DFT results

Crystal  Space group  System  Theory  Remark  Result
low-density amorphous InGaZnO$_{4}$ (5.24 g/cm³)  -  O atom (bonded to 1 In and 2 Ga at 1.83 to 2.28 Å), quenched structure 7, no defects  r2SCAN with semicore states  such values missed their lab check; a learned potential made the glass  ¹⁷O quadrupole coupling C_Q (eQV_zz/h) -4.45 MHz
amorphous SiO2 with 4.1 OH per nm²  -  reaction O-[C4H12NSi]* + Hf(NEtMe)4 → O-Hf(NEtMe)3* + [C4H12NSi]NEtMe (Hf(NEtMe)4 = tetrakis(ethylmethylamido)hafnium) at a full inhibitor layer of bis(dimethylamino)dimethylsilane (bound by SiMe2(NMe2)2 + H* → SiC4H12N* + C2H7N; 2.1 per nm²), less one molecule per cell,, 1.45 nm² cell  r2SCAN+rVV10  not checked against measurements; one patch of a glass that a learned potential made; the reference layer relaxed to a lower form; the slab has a lower form  E$_{TS}$ relative to the separated reactants 1.04 eV; surface reaction barrier starting from the adsorbed state 1.93 eV; reaction energy before product desorption, relative to the separated reactants -0.66 eV; ΔE, separated reactants → separated products 0.00 eV
Si-I  -  $\mathrm{Y_{i}}$, charge +3, atom: Si with 4 Si at 2.31 to 2.52 Å and 1 Y at 2.61 Å, 2.6 Å from the defect  PBEsol ΔSCF on r2SCAN geometries  such values missed their lab check; one k-point can split like atoms by about 0.3 eV; the frozen core may make Si's shifts 10 to 20% too large  Si 2p binding energy shift with respect to the pristine bulk 1.32 eV
tetragonal Pt$_{2}$Si  I4/mmm  $\mathrm{V_{Pt}}$  RPBE + transition-state theory with r2SCAN vibrations  the same calculation in r2SCAN missed its lab check on diffusion in compounds  base-10 logarithm of the c-axis defect diffusivity in cm²/s at 300 °C -14.9
5-atom W cluster on TiN(111) capped by 1 ML O occupying the N sites of the following layer  -  best structure from the search, no reaction with the substrate  r2SCAN+rVV10  this method missed its lab check; rests on an intact structure that is metastable against reacting with the surface; an idealized termination  ΔE of fission into supported clusters of size 3 and 2 3.97 eV
NH$_{2}$/NH-terminated a-Si$_{3}$N$_{4}$ (4.3 NH$_{2}$ nm⁻², 4.3 NH nm⁻²)  -  etch step (*N)2SiF2 + HF(g) + H2O(g) → (*N)SiF3 + *NH + H2O(g) (HF breaking the Si-N back bond, with H2O as the proton's relay; once the site has reacted with 1 HF), site: Si, initial bonds: F 1.59 Å, F 1.61 Å, N 1.73 Å, N 1.75 Å, bond broken: 1.73 Å, cell area: 1.16 nm²  r2SCAN+rVV10  its edge-sharing tetrahedra may be unusually reactive; one patch of a glass that a learned potential made; one site of one small amorphous model; the surface is metastable, as it has a lower form  length of the newly formed Si–F bond in the product 1.58 Å; length of the newly formed N–H bond in the product 1.02 Å
unsupported 2-cation-layer ZrO$_{2}$ (110) slab cleaved from the tetragonal P42/nmc phase  -  indexed in a 3.6 × 3.6 × 5.2 Å basis, double-sided H$_{2}$O adsorption, 2 per side per 26 Å² cell  one-shot HSE06 on r2SCAN+rVV10 orbitals and geometries  not checked against measurements; the bare film was held to its symmetry; sensitive to the arrangement of H  change in ionization potential relative to the bare film (from the bulk VBM, averaged over both surfaces) -1.45 eV
Mn–Nb pair (neutral atoms, isolated)  -  different orbitals for different spins, lowest state found  scalar-relativistic MP2  unlike r2SCAN's  N↑ − N↓ at 0.4 Å separation 0.00
thermal ALD of TiAl on Al-terminated γ-TiAl(110) from Ti(N(CH3)2)3Cp, then AlCl3, then H2  -  doses: 10 Pa for 2 s then 100 Pa for 10 s then 100 Pa for 10 s, with 5 s purges  a mean-field microkinetic model on RPBE//rev-vdW-DF2 (worse than guessing on published processes)  this model missed its lab check; the model has no sink for the precursor's carbon, so any that stays limits growth; saturation is unsure, as dense layers rebuild the surface; no growth of TiAl; that may be false, as this functional puts deposition too far uphill  net Al growth per cycle at 100 °C 0.00 atoms/nm²; net Ti growth per cycle at 100 °C 0.00 atoms/nm²; net Al growth per cycle at 200 °C -0.046 atoms/nm²; net Ti growth per cycle at 200 °C -0.046 atoms/nm²
W(110) with 3.5×10¹⁴ Cl/cm² on its terrace  -  etch step *WO2Cl + *Cl → WO2Cl2(g) (the W is an adatom, and takes Cl from the terrace), surface unit cell of 1.13 nm²  rev-vdW-DF2//r2SCAN+rVV10  not checked against measurements  E$_{act}$ 0.43 eV; reverse activation energy from the adsorbed products 0.08 eV; overall barrier height with desorption, max(E$_{j}$ − E$_{i}$) for state j after state i 4.69 eV
electron-attachment-induced fragmentation of vapor-phase Si(GeH$_{3}$)Cl$_{3}$ into Si(GeH$_{3}$)Cl$_{2}$⁻ and neutral Cl  -  -  r2SCAN-D4//ωB97X-D3(BJ)  not checked against measurements  thermochemical threshold at 0 K 2.11 eV
surface reaction cyclo[CCCHCHCHCH](a) → CHCHCHCHCC(a) on the Mo(111) facet  -  -  optB88-vdW//rev-vdW-DF2  the same calculation in rev-vdW-DF2 missed its lab check  barrier height from the adsorbed reactant to the transition state 0.71 eV
pristine (-111) facet of m-HfO$_{2}$  -  surface Hf atom (bonded to 7 O; 1.4 Å below the surface's top heavy atom; one of 3 alike)  PBEsol ΔSCF on r2SCAN+rVV10 geometries  its lab check passed, but had no case like this; its calibration, in a metal, may not carry over; less sure for a transition metal in a compound  Hf 4f7/2 BE (vs. E$_{vac}$, one-point calibration to experiment) 21.02 eV
the reaction CH2CCHC* + O* → CHCCHC* + OH* on Ru(0001)  -  -  rev-vdW-DF2  this method missed its lab check  activation barrier with respect to the separately adsorbed reactants 1.54 eV
alpha-Al2O3  R-3c  Er on Al's site, neutral, 1e20 defects/cm³  r2SCAN + T-matrix and Boltzmann transport  this method missed its lab check  average defect scattering rate of 2 THz phonons from the force-constant difference alone 0.51 ns⁻¹; average defect scattering rate of 3 THz phonons from the force-constant difference alone 3.1 ns⁻¹; average defect scattering rate of 4 THz phonons from the force-constant difference alone 13 ns⁻¹; average defect scattering rate of 6 THz phonons from the force-constant difference alone 140 ns⁻¹; average defect scattering rate of 8 THz phonons from the force-constant difference alone 120 ns⁻¹; average defect scattering rate of 12 THz phonons from the force-constant difference alone 140 ns⁻¹
gas-phase dissociative electron attachment e⁻ + Hf(OiPr)4 → Hf(OiPr)3⁻ + OiPr  -  -  PBE0-D3(BJ)//ωB97X-D3(BJ)  not checked against measurements  thermochemical threshold at 0 K 4.74 eV
amorphous In-Ga-Zn oxide (In:Ga:Zn = 3:1:2)  -  O atom (neighbours Ga at 1.83 Å (which has 4 O), Ga at 2.02 Å (4 O), Zn at 2.12 Å (4 O), In at 2.14 Å (5 O); 1.69 Å from the defect) at an O vacancy (charge +2; the missing O was bonded to 1 In, 1 Ga and 2 Zn; nearest metals Ga at 1.9 Å, In at 2.4 Å, Zn at 2.4 Å, Zn at 2.9 Å and Zn at 3.0 Å)  HSE06 on r2SCAN geometries  such values missed their lab check; a learned potential made the glass; includes a lasting rearrangement of the glass; the sign means little, as η is near 1  ¹⁷O quadrupole coupling C_Q (eQV_zz/h) -2.69 MHz; electric-field-gradient (EFG) asymmetry η 0.92
CO/RuSi(110) (CsCl-type, Ru/Si-terminated)  -  -  rev-vdW-DF2  -  shortest adsorbate-to-substrate C–Ru bond distance 1.89 Å; C–O bond distance in the adsorbate 1.16 Å
Ti–Nb pair (neutral atoms, isolated)  -  lowest electronic state found, head-on collision, vs. center-of-mass energy  scalar-relativistic PBE0  not checked against measurements  distance of closest approach at 1000 eV 0.576 Å; distance of closest approach at 3000 eV 0.3962 Å
gas-phase reaction Mg(dmap)2 → Mg(dmap) + dmap  -  dmap: 1-dimethylamino-2-propoxo  a collision-limit estimate on PBE0-D3(BJ)  not checked against measurements  common logarithm of an upper bound on the high-pressure-limit rate constant in s⁻¹ at 200 °C -29.2; common logarithm of an upper bound on the high-pressure-limit rate constant in s⁻¹ at 300 °C -20.3; common logarithm of an upper bound on the high-pressure-limit rate constant in s⁻¹ at 400 °C -14.1
(110)-oriented germanium in which every top surface atom carries one H atom  -  etch step (*Ge)(*GeH)2GeH + H2O(g) + H2O(g) → (*GeH)2GeH(OH) + *GeH + H2O(g) (H2O breaking the Ge-Ge back bond, with a second H2O as the proton's relay), 1.36 nm² supercell  RPBE//r2SCAN+rVV10  r2SCAN+rVV10 missed its lab check on barriers  E$_{act}$ (adsorbed reactants → TS) 1.99 eV; TS energy relative to isolated reactants 1.90 eV; reverse activation energy relative to the adsorbed products 0.74 eV
W-site Co paired with a neighbouring S vacancy in free-standing ML 2H-WS$_{2}$  -  -  HSE06  a hybrid suits the metal reservoir poorly; not checked against measurements  formation energy when neutral (from hcp Co, bcc W and α-S) 5.67 eV